Calculated properties

Compound; Space group; System; Functional; Remark; Energy of substitution [eV]
cubic RhSn2; Fm-3m, cubic; Al_Sn, 1 out of 16; HSE06; -; -0.2
rhombohedral Ni3In2Se2; R-3m, rhombohedral; N_Se, 1 out of 8; SG4; -; 1.7
Sr2MgAg; Fm-3m; La substituting for Sr, 1 in 16; PET-MAD-S 1.6 (machine-learned potential); -; -0.1
trigonal Ge2As2Te5; P-3m1, trigonal; Sn_Ge, 1 out of 8; LDA; doubtful: it includes the strain energy of another functional's geometry; -0.2
rhombohedral TaVCrC2; R3m, rhombohedral; N_C (next to 3 Ta and 3 V), 1 out of 14; r2SCAN; -; -0.8
PtOF2; -; Cl_F (2-fold site) in a sheet, 1 out of 16; SevenNet-0 (machine-learned potential); -; 1.4
Cu2ZnSnS4; Pmn21; Ta substituting for Sn, 1 in 4; PBEsol; -; -0.3
tetragonal ScCoBN; P4/nmm, tetragonal; In_Sc, 1 out of 8; optB86b-vdW; doubtful: it includes the strain energy of another functional's geometry; 5.1
B2 VRu; Pm-3m; Co substituting for V, 1 in 16; r2SCAN; doubtful: the cells may be in different spin or electronic states, so their differences needn't come from the stated change; -0.2
tetragonal CaRuFeP2; I-4m2, tetragonal; Se_P, 1 out of 10; HSE06; -; 1.2
monoclinic Mn3Rh2Se8; C2/m, monoclinic; Mo_Mn (site 1 of 2), 1 out of 6; r2SCAN; not the ground state; 1.8
rhombohedral InGa2Al4N7; R3m, rhombohedral; C_N (site 5 of 7), 1 out of 21; MACE-MPA-0 (machine-learned potential); -; 2.8
β-Al2TiO5; -; Sb_Ti, 1 out of 6; PET-OMat-S+D3(BJ) (machine-learned potential); -; 6.0
cubic Fr2ScTlBr6; Fm-3m, cubic; I_Br, 1 out of 24; MS0; doubtful: it includes the strain energy of another functional's geometry; 0.6
monoclinic PdCo3SiGe3; Cm, monoclinic; Pt_Pd, 1 out of 4; r²SCAN+SOC; doubtful: it includes the strain energy of another functional's geometry; -0.1
monoclinic ordered PbSe0.5Te0.5; Pm, monoclinic; Br_Te (site 2 of 3), 1 out of 6; r2SCAN; doubtful; -0.5
NbVSb4; Cm; Ta substituting for Nb, 1 in 6; PET-OMAD-S (machine-learned potential); -; 0.4
tetragonal Rb2TaSCl5; I4mm, tetragonal; Sb_S, 1 out of 4; r²SCAN+D3(BJ)-ATM; -; 4.0
orthorhombic Cr3GeC; Cmcm, orthorhombic; Si_Ge, 1 out of 6; r2SCAN; doubtful; -0.5
monoclinic LaCu2Bi2S2O4; C2/m, monoclinic; Cl_S, 1 out of 8; PET-OMAD-S (machine-learned potential); doubtful: it includes the strain energy of another functional's geometry; -1.0
orthorhombic ordered Ti5Ge1.5Si1.5; Amm2, orthorhombic; Ga_Si (site 2 of 2), 1 out of 6; PET-OMAD-S (machine-learned potential); -; 1.0
SrCu2O3; Cmmm; Ag substituting for Cu, 1 in 12; vdW-DF2; doubtful: it includes the strain energy of another functional's geometry; 1.3
monoclinic Ca3Pt8In; Cm, monoclinic; Sc_Ca (next to 4 Ca and 12 Pt), 1 out of 9; PBEsol; -; 0.1
tetragonal ordered Mg0.25Cd0.25Zn0.5Se; I-42m, tetragonal; Ag_Mg, 1 out of 5; r²SCAN+D3(BJ)-ATM; -; 3.5